First-principles data

HSE06 on r²SCAN geometries gives an H atom (neighbours Ga at 1.69 Å (which has 4 O), In at 2.21 Å (5 O); nearest O at 2.42 and 2.55 Å) at an O vacancy holding two H (charge +2; as one H on metal and a hydroxyl; the missing O was bonded to 1 In and 2 Ga; nearest metals Ga at 1.9 Å, Ga at 2.1 Å, In at 2.3 Å, Zn at 2.9 Å and Zn at 3.1 Å) in amorphous InGaZnO4 (remark: such values missed their lab check, which had only other elements; a learned potential made the glass; includes a lasting rearrangement of the glass) a ²H quadrupolar coupling constant (C_Q) of 0.057 MHz and a quadrupole asymmetry parameter η of 0.21.

LAK on r²SCAN geometries gives an H atom (of a hydroxyl; nearest O at 0.971 and 1.92 Å; its O has Zn at 1.90 Å (which has 4 O), In at 2.34 Å (4 O)) at interstitial H (charge -1; as a hydroxyl; nearest metals Zn at 2.3 Å, Zn at 2.4 Å, In at 2.7 Å, In at 2.7 Å and In at 3.1 Å) in amorphous In-Ga-Zn oxide (In:Ga:Zn = 5:1:6) (remark: such values missed their lab check, which had only other elements; a learned potential made the glass; metals trap two of the electrons, and in HSE06 such forms are almost never as stable as charge +1; includes a lasting rearrangement of the glass) a ²H quadrupolar coupling constant (C_Q) of 0.274 MHz and a quadrupole asymmetry parameter η of 0.07.

HSE06 on r²SCAN geometries gives an H atom (neighbours Zn at 1.66 Å (which has 3 O), Zn at 1.67 Å (3 O); nearest O at 2.57 and 2.63 Å) at interstitial H (charge -1; as H on metal; nearest metals Zn at 1.7 Å, Zn at 1.7 Å, Ga at 2.8 Å, Ga at 3.0 Å and Ga at 3.4 Å) in amorphous In-Ga-Zn oxide (In:Ga:Zn = 1:3:2) (remark: such values missed their lab check, which had only other elements; a learned potential made the glass; usually not the lowest form at this charge) a ²H quadrupolar coupling constant (C_Q) of 0.077 MHz and a quadrupole asymmetry parameter η of 0.21.

HSE06 on r²SCAN geometries predicts that an H atom (neighbours Zn at 1.90 Å (which has 4 O), In at 2.02 Å (5 O), In at 2.19 Å (4 O); nearest O at 2.73 and 2.82 Å) at an O vacancy holding two H (charge 0; as two H on metals; the missing O was bonded to 2 In and 2 Zn; nearest metals Zn at 2.0 Å, In at 2.1 Å, In at 2.2 Å, Zn at 2.5 Å and Zn at 3.4 Å) in amorphous In-Ga-Zn oxide (In:Ga:Zn = 2:1:1) (remark: such values missed their lab check, which had only other elements; a learned potential made the glass) has a ²H quadrupolar coupling constant (C_Q) of -0.027 MHz and a quadrupole asymmetry parameter η of 0.14.

LAK on r²SCAN geometries predicts that an H atom (of a hydroxyl; nearest O at 0.995 and 1.71 Å; its O has Zn at 1.95 Å (which has 4 O), Zn at 2.04 Å (2 O), Zn at 2.08 Å (5 O)) at interstitial H (charge -1; as a hydroxyl; nearest metals Zn at 2.4 Å, Zn at 2.5 Å, Zn at 2.6 Å, Zn at 2.8 Å and Ga at 2.8 Å) in amorphous Ga-Zn-O with Ga:Zn = 2:1 (remark: such values missed their lab check, which had only other elements; a learned potential made the glass; metals trap two of the electrons, and in HSE06 such forms are almost never as stable as charge +1; includes a lasting rearrangement of the glass) has a ²H quadrupolar coupling constant (C_Q) of 0.204 MHz and a quadrupole asymmetry parameter η of 0.01.

HSE06 on r²SCAN geometries gives an H atom (neighbours Ga at 1.60 Å (which has 3 O), Zn at 2.04 Å (3 O); nearest O at 2.65 and 2.77 Å) at an O vacancy holding one H (charge -1; as H on metal; the missing O was bonded to 1 In, 1 Ga and 2 Zn; nearest metals Ga at 1.7 Å, Zn at 2.1 Å, In at 2.5 Å, Zn at 2.9 Å and Zn at 3.5 Å) in amorphous indium gallium zinc oxide with an atomic ratio of In:Ga:Zn = 4:2:3 (remark: such values missed their lab check, which had only other elements; a learned potential made the glass; it may ionize in a larger cell; metals trap two of the electrons, and in HSE06 such forms are almost never as stable as charge +1) a ²H quadrupolar coupling constant (C_Q) of 0.067 MHz and a quadrupole asymmetry parameter η of 0.20.

LAK on r²SCAN geometries gives an H atom (of a hydroxyl; nearest O at 0.973 and 2.50 Å; its O has In at 2.12 Å (which has 6 O), Zn at 2.13 Å (5 O), In at 2.31 Å (6 O)) at interstitial H (charge -1; as a hydroxyl; nearest metals In at 2.5 Å, Zn at 2.6 Å, In at 2.7 Å, In at 2.7 Å and In at 3.0 Å) in amorphous In-Ga-Zn oxide (In:Ga:Zn = 4:1:1) (remark: such values missed their lab check, which had only other elements; a learned potential made the glass; it may ionize in a larger cell; metals trap two of the electrons, and in HSE06 such forms are almost never as stable as charge +1) a ²H quadrupolar coupling constant (C_Q) of 0.275 MHz and a quadrupole asymmetry parameter η of 0.05.

LAK on r²SCAN geometries gives an H atom (neighbours In at 1.75 Å (which has 4 O), Ga at 1.83 Å (4 O); nearest O at 2.38 and 2.44 Å) at an O vacancy holding two H (charge 0; as two H on metals; the missing O was bonded to 1 In and 3 Zn; nearest metals Zn at 1.9 Å, Zn at 2.1 Å, In at 2.1 Å, Zn at 2.8 Å and Zn at 3.3 Å) in amorphous indium gallium zinc oxide with an atomic ratio of In:Ga:Zn = 3:1:1 (remark: such values missed their lab check, which had only other elements; a learned potential made the glass) a ²H quadrupolar coupling constant (C_Q) of 0.079 MHz and a quadrupole asymmetry parameter η of 0.16.

DFT-r2SCAN gives an H atom (neighbours Ga at 1.57 Å (which has 3 O), Ga at 2.10 Å (4 O); nearest O at 2.46 and 2.71 Å) at interstitial H (charge -1; as H on metal; nearest metals Ga at 1.6 Å, Ga at 2.1 Å, Ga at 3.0 Å, Ga at 3.1 Å and Zn at 3.3 Å) in amorphous Ga-Zn-O with Ga:Zn = 5:1 (remark: such values missed their lab check, which had only other elements; a learned potential made the glass; usually not the lowest form at this charge; includes a lasting rearrangement of the glass) a ²H quadrupolar coupling constant (C_Q) of 0.073 MHz and a quadrupole asymmetry parameter η of 0.24.

LAK on r²SCAN geometries gives an H atom (of a hydroxyl; nearest O at 0.967 and 2.64 Å; its O has Zn at 2.00 Å (which has 4 O), Zn at 2.04 Å (4 O), In at 2.39 Å (6 O); H at 2.10 Å) at an O vacancy holding two H (charge +2; as one H on metal and a hydroxyl; the missing O was bonded to 2 In and 2 Zn; nearest metals In at 2.0 Å, Zn at 2.5 Å, In at 2.8 Å, Zn at 3.1 Å and Zn at 3.5 Å) in amorphous In-Ga-Zn oxide (In:Ga:Zn = 1:1:2) (remark: such values missed their lab check, which had only other elements; a learned potential made the glass) a ²H quadrupolar coupling constant (C_Q) of 0.300 MHz and a quadrupole asymmetry parameter η of 0.03.

DFT-r2SCAN predicts that an H atom (neighbours In at 1.82 Å (which has 5 O), Zn at 1.99 Å (4 O); nearest O at 2.64 and 2.67 Å) at an O vacancy holding two H (charge 0; as two H on metals; the missing O was bonded to 2 In and 1 Zn; nearest metals In at 2.1 Å, In at 2.1 Å, Zn at 2.2 Å, In at 3.2 Å and Zn at 3.2 Å) in amorphous In-Ga-Zn oxide (In:Ga:Zn = 5:1:3) (remark: such values missed their lab check, which had only other elements; a learned potential made the glass) has a ²H quadrupolar coupling constant (C_Q) of 0.052 MHz and a quadrupole asymmetry parameter η of 0.19.

DFT-r2SCAN predicts that an H atom (neighbours In at 1.91 Å (which has 5 O), In at 2.09 Å (5 O); nearest O at 2.55 and 2.90 Å) at interstitial H (charge -1; as H on metal; nearest metals In at 1.9 Å, In at 2.1 Å, In at 3.6 Å, In at 3.7 Å and In at 3.8 Å) in amorphous In-Zn-O with In:Zn = 2:1 (remark: such values missed their lab check, which had only other elements; a learned potential made the glass; usually not the lowest form at this charge) has a ²H quadrupolar coupling constant (C_Q) of 0.033 MHz and a quadrupole asymmetry parameter η of 0.62.

LAK on r²SCAN geometries predicts that an H atom (of a hydroxyl; nearest O at 0.970 and 2.08 Å; its O has Zn at 2.06 Å (which has 4 O), In at 2.30 Å (6 O), In at 2.37 Å (6 O)) at interstitial H (charge -1; as a hydroxyl; nearest metals Zn at 2.7 Å, In at 2.7 Å, In at 2.8 Å, Zn at 2.8 Å and In at 3.0 Å) in amorphous In-Zn-O with In:Zn = 1:1 (remark: such values missed their lab check, which had only other elements; a learned potential made the glass; it may ionize in a larger cell; metals trap two of the electrons, and in HSE06 such forms are almost never as stable as charge +1; includes a lasting rearrangement of the glass) has a ²H quadrupolar coupling constant (C_Q) of 0.283 MHz and a quadrupole asymmetry parameter η of 0.02.